Computed values

FePd (space group R-3m), (11-20) surface, 8.0 Å film
functional: PBEsol
avg. NN distance rNN: 2.532 Å
slab thickness d between the centres of the outermost atoms: 6.714 Å
shortest interatomic distance d_min: 2.418 Å

C16 Al2Cu(100), film 6.1 angstroms in thickness
functional: PBE
avg. NN distance rNN: 2.523 Å
slab thickness d between the centres of the outermost atoms: 4.697 Å
shortest interatomic distance d_min: 2.443 Å